{"compound": "Pd3Rh2", "space_group": "#166", "method": "HSE03", "density of states within about 0.2 eV of the Fermi level [states/eV per atom]": 1.232}
{"compound": "ZnNiSrGe2", "space_group": "#22", "method": "LDA", "density of states within about 0.4 eV of the Fermi level [states/eV per atom]": 0.434}